Computed values

| compound | system | method | remark | mean effective coordination number of Sc | mean bond length of Sc [Å] | mean Bader charge of Sc [e] | shortest distance from Sc to Sc [Å] | shortest distance from Sc to O vacancy [Å] | mean change in the bond vectors far from the dopants [Å] |
|---|---|---|---|---|---|---|---|---|---|
| a free-standing (101) film of 6 cation layers cut from anatase (I41/amd) TiO2 | 2×1 cell, bare, doped with 2 Sc for Ti and 1 O vacancy per 39 Å² cell, dopants in the middle layers | r²SCAN+rVV10 | not checked against measurements | 5.95 | 2.074 | 2.11 | 3.93 | 3.87 | 0.04 |